Computed values

* h-boron nitride, Cl replacing N: HSE (remark: a charge may not be stable) emission width at 300 K (electron capture at charge +1) 0.80 eV
* reaction CoCp2* → Co(Cp)* + (Cp)* on Co(0001): rev-vdW-DF2 (remark: it probably has a faster way to split; the saddle is mainly another motion than the bond's breaking) Co-C distance in the transition state (breaking bond) 2.00 Å, magnitude of the transition state's imaginary frequency (rigid slab) 62 cm-1, net Bader charge on the adsorbate in the transition state -0.39 e, zero-point correction to the forward barrier -0.18 eV
* one W atom on free-standing monolayer 1H-WSe2 with a vacancy of one W and three of its Se neighbours (cut from the upper face): rev-vdW-DF2 on r2SCAN+rVV10 geometries (remark: the same calculation in r2SCAN+rVV10 missed its lab check) binding energy (at its deepest site, against the free atom, positive if bound) 9.19 eV, energy relative to the free atom (at the transition state for passing through) -7.73 eV, energy relative to an adatom on the pristine sheet (at its deepest site) -7.87 eV, energy relative to an adatom on the pristine sheet (at the transition state for passing through) -6.41 eV
* Cu$_2$O(100) with 5.6 bridging OH/nm² (model of native copper oxide), reaction Ru(tmm)(CO)3 → Ru(tmm)(CO)2* + CO (Ru(tmm)(CO)3 = tricarbonyl(trimethylenemethane)ruthenium) at a full inhibitor layer of bis(dimethylamino)dimethylsilane (bound by SiMe2(NMe2)2 + H* → SiC4H12N* + C2H7N; 1.4 per nm²), surface cell area 1.43 nm², p = 10 Pa: transition-state theory on rev-vdW-DF2//r2SCAN+rVV10 (remark: not checked against measurements; with estimated vibrations) Arrhenius activation energy of the reaction from the adsorbed state (250 °C) 1.85 eV, log10 of the rate constant of the reaction from the adsorbed state in s⁻¹ (250 °C) -5.5, log10 of the reverse rate constant in s⁻¹ (250 °C) 10.5, log10 of the reaction probability per collision (250 °C) -19.3